InCu3O2 in R-3m, +3.6% equibiaxial strain in (0001) by LDA → near-Fermi-level density of states (DOS, window half-width ≈ 0.2 eV) 0.063 states/eV per atom, elastic strain energy 5.512 meV per atom, mean in-plane stress σ_∥ (positive = tensile) 1.558 GPa
ordered ZnS0.5Se0.5 in R3m by PBE → E_f -0.8 eV atom⁻¹